Calculated properties

WC gives In2Ga2BSb5 (I-4m2) an E_form of 0.1 eV per atom.
revM06 predicts that CaSiTeO6 (P-6c2) (+4.5% [0001] uniaxial strain) has a calculated energy gap of 7.5 eV.
HSEsol gives Bi2Te3-type In2Te3 (R-3m) (+2.4% uniaxial strain along [0001]) a calculated energy gap of 0.0 eV. As measured, unstrained In2Te3 (α, F-43m) has a band gap of 1.1 eV (298 K).
DFT-PBEsol predicts that InGa3Al2As6 (P3m1) has a softest optical mode frequency at q = 0 (negative if unstable) of 33.47 cm⁻¹, a lattice thermal conductivity at 300 K, averaged over x, y and z of 16.77 W/(m·K), a κ_L perpendicular to c at 300 K of 20.14 W/(m·K) and a direction-averaged lattice contribution to the thermal conductivity at 300 K with every element isotopically pure of 16.92 W/(m·K).
BEEF-vdW predicts that ScAl2 (P63/mmc) has an average volume per atom of 18 Å3/atom.
r2SCAN+SOC predicts that Ca4La4IrRu (I4/mmm) (under biaxial strain of +1% in the (001) plane) has a density of states N(E) averaged over approximately E_F ± 0.2 eV of 0.779 states/eV per atom.
r2SCAN+SOC predicts that Ti2W (I4/mmm) (under biaxial strain of -1.5% in the (001) plane) has a calculated energy gap of 0.0 eV.
OFR2 gives B2 TiRu (Pm-3m) (-3% uniaxial strain along [111]) a density of states N(E) averaged over approximately E_F ± 0.2 eV of 0.235 states/eV per atom, a Fermi-surface average of v_F of 7.293 10⁵ m/s, an elastic strain energy of 11.22 meV atom⁻¹ and a tension-positive uniaxial stress of -8.206 GPa.
PET-OMAD-S (machine-learned potential) predicts that RbCsMgBrCl3 (I4mm) has a softest optical mode frequency at q = 0 (negative if unstable) of 46.41 cm⁻¹.
HISS predicts that Ti4VIr3 (I4/mmm) has a calculated energy gap of 0.0 eV.
PET-OMat-S (machine-learned potential) predicts that HfMo5Ga2 (P-4m2) has an E_form of -0.1 eV per atom.
MACE-MPA-0 (machine-learned potential) gives NbRu3Si4 (R3) a Voigt–Reuss–Hill shear modulus of 99.74 GPa, a VRH Young's modulus of 258.6 GPa, a second-order elastic constant C11 of 344.5 GPa, a second-order elastic constant C12 of 142.8 GPa, a second-order elastic constant C13 of 123.8 GPa and a second-order elastic constant C33 of 444.0 GPa.